Within PET-MAD-S 1.6+D3(BJ) (machine-learned potential), Sc3InAl4N8 [R-3m] is found to have a second-order elastic constant C44 of 163.0 GPa, a Voigt-Reuss-Hill Poisson ratio ν_VRH of 0.200, a polycrystalline longitudinal sound velocity of 9.591 km/s, a S-wave velocity of the polycrystalline material of 5.875 km/s and a Debye temperature derived from elastic moduli of 903.1 K.
Within MACE-MPA-0 (machine-learned potential), SiGe [R-3m] (on the lattice of SiSn) is found to have a second-order elastic constant C44 of 20.59 GPa, a Voigt-Reuss-Hill Poisson ratio ν_VRH of 0.087, a polycrystalline longitudinal sound velocity of 4.359 km/s, a S-wave velocity of the polycrystalline material of 2.931 km/s and a Debye temperature derived from elastic moduli of 317.4 K.
MgCu₂Zn₂O₅ [R3m] was studied in MACE-MPA-0 (machine-learned potential), where its second-order elastic constant C44 equals 23.73 GPa.
BaSnO₂ [P4mm] was studied in PET-OMat-S (machine-learned potential), where its second-order elastic constant C44 equals 25.77 GPa.
Ni₄CdGe [P6̄m2] was studied in PET-OMat-S (machine-learned potential), where its second-order elastic constant C44 equals 11.25 GPa, its Voigt-Reuss-Hill Poisson ratio ν_VRH equals 0.420, its polycrystalline longitudinal sound velocity equals 4.556 km/s, its S-wave velocity of the polycrystalline material equals 1.688 km/s and its Debye temperature derived from elastic moduli equals 243.4 K.
Within PET-OMat-S (machine-learned potential), HgBe3S2Te2 [P3m1] is found to have a second-order elastic constant C44 of 27.65 GPa.
Within DFT-PBE, L12 Ni3Pt [Pm-3m] is found to have a second-order elastic constant C44 of 123.2 GPa and a maximum local spin moment of 0.763 μ_B.
MgGeN₂ [P3m1] was studied in MACE-MPA-0 (machine-learned potential), where its second-order elastic constant C44 equals 53.97 GPa, its Voigt-Reuss-Hill Poisson ratio ν_VRH equals 0.277, its polycrystalline longitudinal sound velocity equals 7.271 km/s, its S-wave velocity of the polycrystalline material equals 4.039 km/s and its Debye temperature derived from elastic moduli equals 577.1 K.
Within MEAM (force field), MnFeNi [P3m1] is found to have a second-order elastic constant C44 of 43.63 GPa, a Voigt-Reuss-Hill Poisson ratio ν_VRH of 0.349, a polycrystalline longitudinal sound velocity of 5.460 km/s, a S-wave velocity of the polycrystalline material of 2.631 km/s and a Debye temperature derived from elastic moduli of 387.4 K.
Mo2NbCN2 [P3m1] was studied in PET-OMAD-S (machine-learned potential), where its second-order elastic constant C44 equals 159.1 GPa, its Voigt-Reuss-Hill Poisson ratio ν_VRH equals 0.274, its polycrystalline longitudinal sound velocity equals 7.858 km/s, its S-wave velocity of the polycrystalline material equals 4.382 km/s and its Debye temperature derived from elastic moduli equals 668.4 K.
Pt₄Pb₇Sb [R3] was studied in PET-MAD-S 1.6 (machine-learned potential), where its second-order elastic constant C44 equals 12.63 GPa.
PdPtSbCd [P3m1] was studied in PET-MAD-S 1.6 (machine-learned potential), where its second-order elastic constant C44 equals 51.58 GPa and its Voigt-Reuss-Hill Poisson ratio ν_VRH equals 0.391.
SnGe₅N₈ [R3̄m] was studied in PET-OMat-S (machine-learned potential), where its second-order elastic constant C44 equals 131.9 GPa.
Within DFT (r2SCAN), BaHgSe₂ [R3̄m] is found to have a second-order elastic constant C44 of 0.41 GPa.
TaW₄GeSi₉ [I4mm] was studied in PET-OMAD-S (machine-learned potential), where its second-order elastic constant C44 equals 161.1 GPa.
ZrTiS₂Se₂ [P3m1] was studied in DFT (LDA) (remark: doubtful), where its second-order elastic constant C44 equals 14.71 GPa and its Voigt-Reuss-Hill Poisson ratio ν_VRH equals 0.261.
Within DFT (r2SCAN), In₂NSb [P4̄m2] is found to have a second-order elastic constant C44 of 22.51 GPa.
Sn₃N₄ [P31c] was studied in MACE-MPA-0 (machine-learned potential), where its second-order elastic constant C44 equals 38.02 GPa.
NbTi₄N₅ [R3̄m] was studied in PET-OMAD-S (machine-learned potential), where its second-order elastic constant C44 equals 196.6 GPa, its Voigt-Reuss-Hill Poisson ratio ν_VRH equals 0.265, its polycrystalline longitudinal sound velocity equals 8.881 km/s, its S-wave velocity of the polycrystalline material equals 5.021 km/s and its Debye temperature derived from elastic moduli equals 784.2 K.
Within PET-MAD-S 1.6 (machine-learned potential), CsTlTiBr6 [P3m1] is found to have a second-order elastic constant C44 of 1.60 GPa and a Voigt-Reuss-Hill Poisson ratio ν_VRH of 0.314.
Within PET-OMAD-S (machine-learned potential), InAl₂As₂Sb [P3m1] is found to have a second-order elastic constant C44 of 24.16 GPa, a Voigt-Reuss-Hill Poisson ratio ν_VRH of 0.298, a Vickers hardness (empirical model) of 3.839 GPa, a polycrystalline longitudinal sound velocity of 4.371 km/s, a S-wave velocity of the polycrystalline material of 2.346 km/s and a Debye temperature derived from elastic moduli of 262.0 K.
Within DFT-PBEsol, Pb₃S₂Se [P3̄m1] is found to have a second-order elastic constant C44 of 50.27 GPa, a Voigt-Reuss-Hill Poisson ratio ν_VRH of 0.266, a polycrystalline longitudinal sound velocity of 3.550 km/s, a S-wave velocity of the polycrystalline material of 2.003 km/s and a Debye temperature derived from elastic moduli of 222.7 K.
Ir₁₁Ni [P6̄m2] was studied in PET-OMat-S (machine-learned potential), where its second-order elastic constant C44 equals 75.26 GPa.
Within SevenNet-0 (machine-learned potential), YScN₂ [P4/mmm] is found to have a second-order elastic constant C44 of 102.0 GPa.